{"compound": "wurtzite AlN", "system": "substitutional Na impurity at the Al site, charge -1, spin 1/2, about Cs symmetry, nucleus: Al with 4 N at 1.81 to 1.91 Å, 5.12 Å from the atom with the most spin, mean of 2 alike", "method": "HSE06", "remark": "the isotropic part lacks core polarization", "a_iso(²⁷Al) [MHz]": -1.50, "axial part b of the aluminum-27 hyperfine interaction (A∥ = A_iso + 2b) [MHz]": 0.31}
{"compound": "alpha-Al2O3", "space_group": "R-3c", "system": "Zr on Al's site next to Zr on Al's site, charge +1, spin 1/2, about D3 symmetry, nucleus: Al with 6 O at 1.84 to 1.97 Å, 3.27 Å from the atom with the most spin, mean of 6 alike", "method": "HSE06", "remark": "the isotropic part lacks core polarization", "a_iso(²⁷Al) [MHz]": 0.70, "axial part b of the aluminum-27 hyperfine interaction (A∥ = A_iso + 2b) [MHz]": 0.30}